Calculated properties

rev-vdW-DF2 predicts that CoH(PF3)4 adsorbed on Co/Si-terminated CoSi(100) precovered with 20.5 Co per nm² (1.56 nm² cell) (remark: it may split as it lands) has an internal Co-H bond length of the adsorbate of 1.75 Å.